Computed values

gaseous AlCl3(py)⁻, doublet, anion of: trichloro(pyridine)aluminium by ωB97X-D3(BJ) => ZPE 2.530 eV